Calculated properties

Calculations on p-toluidine adsorbed on clean Mo(110) surface (supercell area of 1.12 nm²) with optB88-vdW//r2SCAN+rVV10 (remark: not checked against measurements) yield a molecular ΔE_ads (negative for binding) of -3.02 eV. With HSE06-D3(BJ)//r2SCAN+rVV10, we obtain for (cyclopentadienyl)tris(dimethylamido)hafnium adsorbed on a full inhibitor layer of benzenethiol (bound by PhSH + NH2* → C6H5S* + NH3; 3.4 per nm²) on a-Si3N4 with an areal density of 4.3 per nm² for NH2 and 4.3 per nm² for NH (supercell area of 1.16 nm²) (remark: not checked against measurements; one patch of a glass that a learned potential made; the slab has a lower form) a molecular ΔE_ads (negative for binding) of -0.78 eV. Calculations on tricarbonyl(trimethylenemethane)ruthenium adsorbed on a full inhibitor layer of ethanol (bound by EtOH + OH* → C2H5O* + H2O; 5.6 per nm²) on Cu2O(100) with 5.6 bridging OH per nm² (a model of copper's native oxide) (1.43 nm² cell) with rev-vdW-DF2//r2SCAN+rVV10 (remark: not checked against measurements) yield a molecular ΔE_ads (negative for binding) of -0.34 eV. With r2SCAN+rVV10, we obtain for HfCl4 adsorbed on a full inhibitor layer of (dimethylamino)trimethylsilane (bound by SiMe3(NMe2) → SiC5H14N* + ½ H2; 1.8 per nm²) on clean Pt(111) surface (supercell area of 1.67 nm²) (remark: not checked against measurements; it binds more strongly between the inhibitors) a molecular ΔE_ads (negative for binding) of -0.51 eV. With optB88-vdW//r2SCAN+rVV10, we obtain for Hf(NO3)4 adsorbed on a full inhibitor layer of (dimethylamino)trimethylsilane (bound by SiMe3(NMe2) + H* → SiC3H9* + C2H7N; 2.8 per nm²), less one molecule per cell, on amorphous SiO2 with 4.1 OH per 100 Å² of surface (supercell area of 1.45 nm²) (remark: not checked against measurements; one patch of a glass that a learned potential made; the slab has a lower form) a molecular ΔE_ads (negative for binding) of -1.15 eV. Calculations on 1,3-dimethylimidazol-2-ylidene adsorbed on amorphous HfO2 with 6.7 OH per nm² (1.19 nm² cell) with optB88-vdW//r2SCAN+rVV10 (remark: not checked against measurements; one patch of a glass that a learned potential made) yield a molecular ΔE_ads (negative for binding) of -1.74 eV. Calculations on bis(cyclopentadienyl)ruthenium adsorbed on H/O/TiN(111) with a full O layer on the next-layer N sites and an H:O ratio of 1:3, H sitting on O (supercell area of 0.93 nm²) with r2SCAN+rVV10 (remark: not checked against measurements) yield a molecular ΔE_ads (negative for binding) of -0.96 eV. Calculations on tetrakis(dimethylamido)hafnium adsorbed on a full inhibitor layer of acetic acid (bound by AcOH + OH* → C2H3O2* + H2O; 3.9 per nm²) on amorphous Ta2O5 with 4.7 OH per nm² (1.27 nm² cell) with r2SCAN+rVV10 (remark: not checked against measurements; one patch of a glass that a learned potential made; the slab has a lower form) yield a molecular ΔE_ads (negative for binding) of -1.20 eV. Calculations on (ethylcyclopentadienyl)(pyrrolyl)ruthenium adsorbed on clean W(110) surface (supercell area of 1.13 nm²) with rev-vdW-DF2//r2SCAN+rVV10 (remark: this method missed its lab check on desorption; crowded by its periodic images; the adsorbed molecule has a nearly broken bond) yield a molecular ΔE_ads (negative for binding) of -4.99 eV. Calculations on HfCl4 adsorbed on a full inhibitor layer of thiophene (bound by thiophene → C4H4S*; 2.5 per nm²), less one molecule per cell, on clean Ru(0001) surface (supercell area of 1.57 nm²) with rev-vdW-DF2//r2SCAN+rVV10 (remark: not checked against measurements) yield a molecular ΔE_ads (negative for binding) of -1.43 eV. With r2SCAN+rVV10, we obtain for trichloro(cyclopentadienyl)hafnium adsorbed on a full inhibitor layer of acetylacetone (enol) (bound by Hacac → C5H7O2* + ½ H2; 2.7 per nm²), less one molecule per cell, on clean Cu(111) surface (supercell area of 1.48 nm²) (remark: not checked against measurements; the inhibitors move aside, over an unknown barrier) a molecular ΔE_ads (negative for binding) of -1.12 eV. Calculations on MoO2Cl2 adsorbed on AlN(0001) slab in which three of every four top aluminum atoms carry NH2 and the fourth carries NH3 (supercell area of 1.00 nm²) with rev-vdW-DF2//r2SCAN+rVV10 (remark: not checked against measurements; includes a surface proton's move; the polar slab has an unscreened field) yield a molecular ΔE_ads (negative for binding) of -0.64 eV. Calculations on HfCl4 adsorbed on a full inhibitor layer of acetylacetone (enol) (bound by Hacac + OH* → C5H7O2* + H2O; 2.0 per nm²) on amorphous TiO2 with 4.1 OH per nm² (1.46 nm² cell) with optB88-vdW//r2SCAN+rVV10 (remark: not checked against measurements; one patch of a glass that a learned potential made) yield a molecular ΔE_ads (negative for binding) of -1.92 eV. Calculations on Mo(CO)6 adsorbed on a full inhibitor layer of 2,2,6,6-tetramethyl-3,5-heptanedione (enol) (bound by Hthd + OH* → C11H19O2* + H2O; 1.8 per nm²), less one molecule per cell, on amorphous Al2O3 with 7.2 OH per 100 Å² of surface (supercell area of 1.11 nm²) with ωB97M-V//r2SCAN+rVV10 (remark: not checked against measurements; one patch of a glass that a learned potential made; the slab has a lower form) yield a molecular ΔE_ads (negative for binding) of -0.80 eV.